Compound & Space group & Method & Result \\
\hline
trigonal LaCuZnP$_{2}$ & P3m1, No. 156 & r2SCAN shifted to the HSE06 gap & calculated onset above band gap 0.88 eV; onset of direct absorption at 10 per μm 1.62 eV; direct absorption at 589 nm 41 per μm; efficiency of an ideal solar cell 0.5 μm thick by direct absorption 6.7 % \\
C12H30N2O7 & R3 & r2SCAN+rVV10 & electrons per atom (filled shells, C 2p) 2.8; band centre from the valence band top (filled shells, C 2p) -5.66 eV; electrons per atom (filled shells, H 1s) 0.6; band centre from the valence band top (filled shells, H 1s) -5.72 eV; electrons per atom (filled shells, O 2p) 4.7; band centre from the valence band top (filled shells, O 2p) -3.77 eV \\
triclinic K$_{2}$TlRuCl$_{6}$ & P-1, No. 2 & r2SCAN+rVV10 & formation energy -1.48 eV per atom \\
tetragonal La$_{2}$CuAuAl$_{6}$ & P4mm, No. 99 & DFT (r2SCAN) & mean Bader basin volume (La) 22.8 Å³; mean Bader basin volume (Cu) 25.9 Å³; mean Bader basin volume (Au) 35.1 Å³; mean Bader basin volume (Al) 15.9 Å³ \\